DFT results

At the PBEsol level, the band of the O-H stretch of weakly hydrogen-bonded OH bonded to Si (one mode per cell) at the reacting site before the step O-H* + GaMe3 → O-GaMe2* + CH4 on Q³ α-cristobalite SiO2(101) surface (4.9 SiOH nm⁻²) (1.6 nm² per periodic cell) shows an average interatomic distance in the bonds that stretch of 0.985 Å.